Calculated properties

Task: estimate the GGA-PBEsol result for NaLiTeF6 [P312].
Answer: CBM effective mass 1.69 m0

Q: What does SG4 give for a sheet of Po2Bi2S [R-3m] (2 layers)?
A: The CBM effective mass is 0.04 m0.

Q: What does TASK give for CsNaLi4Bi2 [P3m1]?
A: The CBM effective mass is 0.24 m0.

Q: What does MS-B86bl give for Zn2HfO4 [C2/m]?
A: The CBM effective mass is 0.34 m0.

Q: What does HSE give for CuCd2GaTe2S2 [C2]?
A: The CBM effective mass is 0.13 m0.

Task: estimate the r2SCAN+rVV10 result for Ta2Co2AlSb [I-42d] (remark: doubtful).
Answer: CBM effective mass 1.22 m0

Q: What does HISS give for TlCrVI6 [P312]?
A: The CBM effective mass is 0.95 m0.

Q: What does r2SCAN+D3(BJ) give for HfZr2TiS8 [Pm] (remark: doubtful)?
A: The CBM effective mass is 0.79 m0.

Task: estimate the OFR2 result for Rb2OsO4 [I-42m].
Answer: CBM effective mass 3.09 m0

Task: estimate the HISS result for a sheet of BiTe2 [C2/m] (1 layer).
Answer: CBM effective mass 0.19 m0

Task: estimate the PBEsol+D3(BJ) result for InGeS3 [P-31m].
Answer: CBM effective mass 0.16 m0

Task: estimate the HISS result for BaCuSbSe3 [P21/m].
Answer: CBM effective mass 0.28 m0

Task: estimate the PBEsol+D4 result for tribarium silicate (Ba3SiO5) [P-43m].
Answer: CBM effective mass 0.41 m0

Q: What does HLE16 give for Mg3LuSc2N3O3 [C2/m]?
A: The CBM effective mass is 0.36 m0.

Q: What does GGA-PBEsol give for Cs5HF4 [I4/m] (remark: doubtful)?
A: The CBM effective mass is 0.65 m0.

Task: estimate the EV93 result for BaSrBi4O8 [Cm].
Answer: CBM effective mass 0.47 m0

Q: What does r²SCAN give for NaICl2 [P63/mmc]?
A: The CBM effective mass is 0.61 m0.

Task: estimate the GGA-PBEsol result for Cs4Pb2Cl4I3Br [Amm2].
Answer: CBM effective mass 0.31 m0

Task: estimate the r2SCAN+D3(BJ) result for SnZnSe2 [P63mc].
Answer: CBM effective mass 0.40 m0

Task: estimate the r²SCAN result for LiYPo2 [R-3m].
Answer: CBM effective mass 0.42 m0

Task: estimate the r²SCAN result for K2Al2Se3S [P1].
Answer: CBM effective mass 0.29 m0

Task: estimate the r2SCAN+D3(BJ) result for a sheet of ZrPt2S2Se4 [Cm] (4 layers).
Answer: CBM effective mass 0.48 m0

Task: estimate the WC result for Pb3S2Se [P21/m] (remark: doubtful).
Answer: CBM effective mass 0.13 m0

Q: What does HSE12 give for RaPo [Fm-3m]?
A: The CBM effective mass is 0.14 m0.